DFT results

ordered BaHf₀.₅Zr₀.₂₅Ti₀.₂₅O₃ in No. 107, -1% uniaxial strain along [100]; PBE; electron effective mass m* 0.74 m₀
NaMgBO₃ in No. 15, +1% uniaxial strain along [100]; PBEsol; electron effective mass m* 0.46 m₀
ordered Mg₀.₅Cd₀.₅WO₄ in No. 3; RPBE; electron effective mass m* 2.31 m₀
demicheleite-(Br) (BiSBr) in Pnma; LDA; electron effective mass m* 0.36 m₀
Al2B4N3As3 in Amm2; r2SCAN+rVV10; electron effective mass m* 0.60 m₀
Zn₂VAsO₇ in No. 12, C2/m order with 100% unlike pairs; PBE+U; electron effective mass m* 2.81 m₀
Cs2NaYF6 in Fm-3m; LDA; electron effective mass m* 0.43 m₀
LiAg₃O₂ in No. 72, +1% biaxial strain in the (001) plane; PBE; electron effective mass m* 1.23 m₀
Y2ScInN4 in R3m; PBEsol; electron effective mass m* 0.37 m₀
BaB₂C₆ in No. 38; PW91 (remark: doubtful); electron effective mass m* 0.62 m₀
ordered Ge₀.₂Si₀.₈C in No. 119; PBE (remark: doubtful); electron effective mass m* 0.30 m₀
BaSnTi₂O₆ in No. 38; PBEsol; electron effective mass m* 1.01 m₀